Simulation summary

Calculations on K2 O4 Te1 (I4/mmm) with PBEsol yield a D_calc of 4.272 g/cm^3, a mean nearest-neighbour (NN) spacing of 2.135 Å, a unit cell dimension a of 3.979 Å, a cell parameter along the c axis of 13.25 Å and a mean distance between the potassium site and the 9 closest atoms of 2.829 Å. Calculations on Mo2 N4 Na8 O3 S1 (P1) with r2SCAN yield a unit cell dimension a of 6.141 Å, a lattice constant b of 6.161 Å, a cell parameter along the c axis of 8.711 Å, a D_calc of 2.942 g/cm^3, a mean nearest-neighbour (NN) spacing of 2.085 Å and a shortest O nearest-neighbour distance of 1.864 Å. With r2SCAN, we obtain for Al3 Co3 Cu1 (R3m) (remark: doubtful) a formation energy of 0.0 eV per atom. With r2SCAN, we obtain for Ca6 O2 Si1 Sn1 (P4/mmm) ((110) in-plane biaxial strain of -1.2%) (remark: doubtful: the gap is so narrow that the bands may be crossed or inverted) a calculated bandgap of 0.0 eV. With WC, we obtain for Co1 Ir7 (Fm-3m) a near-Fermi-level density of states (DOS, window half-width ≈ 0.2 eV) of 1.199 states/eV per atom and a maximum local spin moment of 0.000 Bohr magnetons. With HSE06, we obtain for Al1 Hg1 Zr2 (P4/mmm) a calculated bandgap of 0.0 eV. Calculations on Ac2 Cl2 Se1 Te1 (P-3m1) with SevenNet-l3i5 (machine-learned potential) (remark: without LO-TO splitting) yield a highest Γ-point phonon frequency of 234 cm^-1. Calculations on C1 Ca2 O4 (Pnma) with MACE-MPA-0 (machine-learned potential) yield a formation energy of -2.5 eV per atom.